Calculated properties

Q: What does LAK on r²SCAN geometries give for an In atom (bonded to 6 O at 2.10 to 2.25 Å) in amorphous InGaZnO_x (In/Ga/Zn molar ratio 3/2/1) (quenched sample no. 4, free of defects) (remark: such values missed their lab check, which had only other elements; a learned potential made the glass)?
A: The ¹¹⁵In NMR quadrupolar coupling parameter C_Q is -167 MHz.

Task: estimate the LAK on r²SCAN geometries result for an In atom (bonded to 6 O; 3.92 Å from the defect) at an O vacancy holding one H (charge +1; as H on metal; the missing O was bonded to 3 In and 1 Zn; nearest metals In at 2.1 Å, Zn at 2.4 Å, In at 2.6 Å, In at 2.7 Å and In at 3.0 Å) in amorphous indium-zinc oxide (2:1 In:Zn) (remark: such values missed their lab check, which had only other elements; a learned potential made the glass; includes a lasting rearrangement of the glass).
Answer: ¹¹⁵In NMR quadrupolar coupling parameter C_Q -151 MHz